| compound | case | method | remark | result |
|---|---|---|---|---|
| In-Ga-Zn oxide (amorphous, 3:2:1 metal atomic ratio) | O atom (bonded to 1 In, 1 Ga and 1 Zn; 2.57 Å from the defect) at an O vacancy (charge 0; the missing O was bonded to 1 In, 1 Ga and 1 Zn; nearest metals In at 1.8 Å, Ga at 2.5 Å, Zn at 2.6 Å, Zn at 2.7 Å and In at 3.3 Å) | HSE06 on r2SCAN geometries | such values missed their lab check; a learned potential made the glass; it may ionize in a larger cell | oxygen-17 quadrupolar coupling C_Q 5.32 MHz |
| a-GaZnO (Ga:Zn = 1:1) | O atom (bonded to 2 Ga and 1 Zn; 2.61 Å from the defect) at an O vacancy (charge 0; the missing O was bonded to 2 Ga and 1 Zn; nearest metals Ga at 1.2 Å, Ga at 1.7 Å, Zn at 2.7 Å, Ga at 3.1 Å and Zn at 3.3 Å) | LAK on r2SCAN geometries | such values missed their lab check; a learned potential made the glass | oxygen-17 quadrupolar coupling C_Q 3.85 MHz |
| amorphous Ga-Zn oxide (Ga:Zn = 5:1) | O atom (bonded to 3 Ga; 3.55 Å from the defect) at interstitial H (charge +1; as a hydroxyl; nearest metals Ga at 2.4 Å, Ga at 2.4 Å, Ga at 2.5 Å, Ga at 2.9 Å and Zn at 3.1 Å) | LAK on r2SCAN geometries | such values missed their lab check; a learned potential made the glass | oxygen-17 quadrupolar coupling C_Q 4.43 MHz |
| a-InZnO (In:Zn = 1:1) | O atom (bonded to 2 In and 2 Zn; 1.60 Å from the defect) at an O vacancy holding two H (charge +2; as one H on metal and a hydroxyl; the missing O was bonded to 3 In and 1 Zn; nearest metals Zn at 1.8 Å, In at 2.2 Å, In at 2.3 Å, In at 2.8 Å and In at 3.0 Å) | DFT-r2SCAN | such values missed their lab check; a learned potential made the glass | oxygen-17 quadrupolar coupling C_Q 1.88 MHz; quadrupolar asymmetry parameter η_Q 0.88 |
| In-Ga-Zn oxide (amorphous, 1:1:2 metal atomic ratio) | O atom (neighbours Ga at 1.83 Å (which has 4 O), Zn at 1.91 Å (4 O), In at 2.31 Å (6 O); 2.6 Å from the defect) at interstitial H (charge -1; as H on metal; nearest metals Zn at 1.6 Å, Zn at 1.9 Å, Ga at 2.5 Å, Zn at 2.6 Å and Ga at 3.0 Å) | HSE06 on r2SCAN geometries | such values missed their lab check; a learned potential made the glass; usually not the lowest form at this charge | oxygen-17 quadrupolar coupling C_Q -5.42 MHz; quadrupolar asymmetry parameter η_Q 0.84 |
| a-InGaO (In:Ga = 1:5) | O atom (bonded to 1 In and 2 Ga at 1.84 to 2.23 Å), defect-free quenched configuration #8 | r2SCAN with semicore states | such values missed their lab check; a learned potential made the glass | oxygen-17 quadrupolar coupling C_Q 6.40 MHz |
| amorphous In2O3 | O atom (bonded to 4 In; 3.00 Å from the defect) at an O vacancy holding one H (charge +1; as H on metal; the missing O was bonded to 4 In; nearest metals In at 2.0 Å, In at 2.4 Å, In at 2.5 Å, In at 2.6 Å and In at 3.4 Å) | HSE06 on r2SCAN geometries | such values missed their lab check; a learned potential made the glass | oxygen-17 quadrupolar coupling C_Q -1.08 MHz |
| a-GaZnO (Ga:Zn = 1:5) | O atom (bonded to 1 Ga and 3 Zn; 3.56 Å from the defect) at interstitial H (charge -1; as a hydroxyl; nearest metals Zn at 2.4 Å, Ga at 2.4 Å, Zn at 2.5 Å, Zn at 2.7 Å and Zn at 2.7 Å) | HSE06 on r2SCAN geometries | such values missed their lab check; a learned potential made the glass; metals trap two of the electrons, and in HSE06 such forms are almost never as stable as charge +1; includes a lasting rearrangement of the glass | oxygen-17 quadrupolar coupling C_Q 3.37 MHz |